Calculations on the reaction O-H* + MoO2Cl2 → O-MoO2Cl* + HCl at a full inhibitor layer of trimethoxy(propyl)silane (bound by Si(nPr)(OMe)3 + H* → SiC5H13O2* + CH4O; 2.8 per nm²), less one molecule per cell, on OH-terminated amorphous SiO2 (4.1 OH nm⁻²) (slab cell with a surface area of 1.45 nm²) with r2SCAN+rVV10 (remark: one patch of a glass that a learned potential made; the slab has a lower form) yield a transition-state Bader charge of the reacting O atom of -1.43 e, a transition-state Bader charge of the reacting H atom of 0.53 e, a transition-state Bader charge of the reacting Mo atom of 2.57 e and a transition-state Bader charge of the reacting Cl atom of -0.57 e. Calculations on a C DB with three Si nearest neighbours near the interface of SiO2/4H-SiC, polar faces (0.9 Å into the 4H-SiC from its (000-1) carbon-face interface with SiO2 (interface 2)) with HSE06 hybrid DFT (remark: one site in one model; this method failed its lab check) yield a vertical 0 → -1 trap level referenced to the VBM of 4H-SiC of 2.48 eV, a reorganisation energy released in charge state -1 after vertical charge transition from 0 of 0.61 eV, a vertical -1 → 0 trap level referenced to the VBM of 4H-SiC of 1.25 eV, a reorganisation energy released in charge state 0 after vertical charge transition from -1 of 0.62 eV and a mass-weighted displacement ΔQ between charge states 0 and -1 of 1.3 amu^½ Å. Calculations on interstitial H near the interface of SiO2 on Si(001) under 1.5% biaxial tension (depth 8.2 Å in Si (interface 1), bonded to 2 Si in charge state +1 and to 1 Si in charge state -1) with HSE06 hybrid DFT (remark: one site in one model; this method missed its lab check) yield an isotropic 29Si hyperfine splitting constant of the atom bearing the most spin density, in the 0 charge state of -130.8 MHz. With rev-vdW-DF2, we obtain for the surface reaction SiClN(CH3)2(a) → N(CH3)2(a) + SiCl(a) over Ni-terminated Ni2Si(100) (δ phase, axes b < a < c) a length of the breaking N-Si bond in the transition state of 2.72 Å, an abs(ν_imag) at the TS, rigid slab of 128 cm-1, a net Bader charge on the adsorbate in the activated complex of -0.24 e and a ZPE difference between transition state and initial state of -0.05 eV. With HSE06 hybrid DFT, we obtain for a V_O–F complex near the a-Al2O3/bixbyite In2O3(001) interface (at a depth of 1.9 Å in amorphous Al2O3 from interface 1) (remark: one site in one model; includes a wider rearrangement of the stack; a lower structure may be missing; not checked against measurements) a ΔE_pass (vs. molecular F2, EF at bixbyite In2O3 midgap, negative if exothermic) of -2.50 eV and a passivation reaction energy (negative if exothermic) from HF, releasing 1/2 H2 (Fermi level at mid-gap of bixbyite In2O3) of 0.41 eV. With rev-vdW-DF2, we obtain for a 4-layer stack of BN in Ab Ca Ab Ba stacking (stacking sequence read from the bottom up, capital letters denote anions) (remark: not checked against measurements) an average electrostatic potential at the atoms of layer 2 relative to those of layer 1 (layers numbered from the bottom) of -103.0 mV, an average electrostatic potential at the atoms of layer 3 relative to those of layer 2 (layers numbered from the bottom) of 134.0 mV and an average electrostatic potential at the atoms of layer 4 relative to those of layer 3 (layers numbered from the bottom) of -24.1 mV. Calculations on CrB-type CaSi (Cmcm, orthorhombic) with LAK (remark: not checked against measurements) yield a ρ₀λ product along a (constant mean free path approximation) of 34.5 ×10⁻¹⁶ Ω m², a (ρ₀λ)_b, constant mean free path of 62.0 ×10⁻¹⁶ Ω m², a resistivity–mean free path product for transport along c, constant-λ approximation of 25.4 ×10⁻¹⁶ Ω m² and a ρλ averaged over directions at constant λ of 35.5 ×10⁻¹⁶ Ω m². With HSE06 on r2SCAN geometries, we obtain for an O atom (bonded to 1 Ga and 3 Zn at 1.84 to 2.05 Å) in am-InGaZnO4 (quenched sample no. 8, free of defects) (remark: such values missed their lab check; a learned potential made the glass) a ¹⁷O NMR quadrupolar coupling parameter C_Q of -2.53 MHz. With r2SCAN+rVV10, we obtain for a free-standing (10-10) film of 6 cation layers cut from wurtzite (P63mc) AlN (2×1 cell, with 1 NH3 taken up on each face per 31 Å² cell) (remark: not checked against measurements) a polar displacement at the film center normalized to the bulk value (along the bulk polar direction) of 100 %, a magnitude of the in-plane cation off-centering relative to the anions at the slab center of 0.588 Å and a mid-film cation–anion polar displacement (out-of-plane magnitude) of 0.000 Å. With B2GP-PLYP-D3(BJ)//ωB97X-D3(BJ), we obtain for gaseous NiF(OH) (name: fluoro(hydroxo)nickel) (remark: not checked against measurements; spin-contaminated) an EA (vertical) of 1.65 eV, an adiabatic electron affinity Eea of 1.86 eV and a vertical detachment energy of the anion of 2.03 eV. Calculations on the gas-phase reaction Zr(vinyl)(NMe2)3 → Zr(NMe2)3 + vinyl with a collision-limit estimate on PBE0-D3(BJ) (remark: not checked against measurements) yield a log10(k∞,max/s⁻¹) at 200 °C of -18.2, a log10(k∞,max/s⁻¹) at 300 °C of -11.8 and a log10(k∞,max/s⁻¹) at 400 °C of -7.2. With rev-vdW-DF2, we obtain for cyclo[CH(SiI)CHCHCHCH] adsorbed on Sc/Si-terminated ScSi(010) (axes c < a < b) (remark: this method missed its lab check; some starts fell apart, so it may be short-lived) a ΔE_form (ref. HI(g), SiH4(g), CH4(g), H2(g)) of 3.72 eV. With r2SCAN meta-GGA, we obtain for polar orthorhombic (Pca21) HfO2 with C on 3.12% of the cation sites (relaxed lattice parameters and positions (zero stress), one Hf31CO64 SQS, no configurational averaging) (remark: not checked against measurements) a mean electronic dielectric constant of 4.63. With DFT-LDA, we obtain for an antiparallel bilayer of PtS2 sliding from AbC AcB to AbC BaC stacking (at -4% biaxial strain, sites lettered from the bottom, anions in capitals) (remark: the same calculation in r2SCAN+rVV10 missed its lab check) a shear domain wall width (Frenkel-Kontorova model) of 2.72 nm. Calculations on a freestanding HfO2 membrane with (111) faces and 3 cation layers, derived from the monoclinic P21/c polymorph (each face losing 4 O per 49 Å² and gaining 2 F for every O lost) with HSE06 on r2SCAN+rVV10 geometries (remark: not checked against measurements; the k-mesh can miss a band edge) yield an IP (average of both sides) of 10.82 eV, an electron affinity averaged over both surfaces of 4.63 eV and a calculated bandgap energy (counting any surface states) of 6.2 eV. Calculations on the gas-phase reaction Ag(hfac)(OH2) → Ag(hfac) + H2O (hfac: hexafluoroacetylacetonato) with a collision-limit estimate on r2SCAN-D4//PBE0-D3(BJ) (remark: not checked against measurements) yield a log10(k∞,max/s⁻¹) at 200 °C of 9.1, a log10(k∞,max/s⁻¹) at 300 °C of 10.4 and a log10(k∞,max/s⁻¹) at 400 °C of 11.3.